Calculated properties

ZnSn2Sb2 (Imma)
functional: r2SCAN+rVV10
magnetic moment: 0.00 μB/atom

SrFe5Ni4Si4 (I4/mcm)
functional: DFT (r2SCAN)
magnetic moment: 0.00 μB/atom

RbTiCdAs2 (Pnma)
functional: DFT (r2SCAN)
magnetic moment: 0.20 μB/atom

W2RuSi3 (P212121)
functional: DFT (r2SCAN)
magnetic moment: 0.00 μB/atom

orthorhombic VCu3O6 (Cmc21, orthorhombic)
functional: r2SCAN+U
magnetic moment: 0.00 μB/atom

hexagonal Rh2La (P6/mmm, hexagonal)
functional: DFT (r2SCAN)
remark: the magnetic order is undecided
magnetic moment: 0.00 μB/atom

hexagonal Hf2CuAg3O6 (P63, hexagonal)
functional: DFT (r2SCAN)
magnetic moment: 0.00 μB/atom

monoclinic AuCrMg2 (C2/m, monoclinic)
functional: DFT (r2SCAN)
magnetic moment: 0.00 μB/atom

monoclinic Mo9Si (P21/c, monoclinic)
functional: DFT (r2SCAN)
magnetic moment: 0.00 μB/atom

monoclinic MoLi2Te3 (C2/m, monoclinic)
functional: DFT (r2SCAN)
magnetic moment: 0.00 μB/atom

cubic Ta4H3 (I-43d, cubic)
functional: DFT (r2SCAN)
magnetic moment: 0.00 μB/atom

trigonal Te2S (P3m1, trigonal)
functional: r2SCAN+rVV10
magnetic moment: 0.00 μB/atom

monoclinic Zn3Hg2O5 (C2, monoclinic)
functional: r2SCAN+rVV10
magnetic moment: 0.00 μB/atom

rhombohedral ZnCl2 (zinc dichloride) (R-3m, rhombohedral)
functional: r2SCAN+rVV10
magnetic moment: 0.00 μB/atom

orthorhombic Bi2YSbTe6 (F222, orthorhombic)
functional: r2SCAN+rVV10
magnetic moment: 0.00 μB/atom

cubic SnCuSc (F-43m, cubic)
functional: DFT (r2SCAN)
magnetic moment: 0.00 μB/atom